| Compound | Case | Functional | Remark | ΔΔE_ads vs. clean surface (positive = weaker binding) [eV] |
|---|---|---|---|---|
| Rh(CH2CHCH2)(CO)2 adsorbed on H-precovered Rh(211) with 11.2 H atoms per nm² | supercell area of 1.07 nm² | r²SCAN+rVV10//rev-vdW-DF2 | the same calculation in rev-vdW-DF2 missed its lab check on clean surfaces; the slab's lower magnetic state isn't used; it binds differently on the clean surface | 0.95 |